DFT results

With PBEsol, we obtain for HfSi4WZr2 [No. 25] a lowest optical phonon frequency at Γ (imaginary shown as negative) of 33.97 cm-1.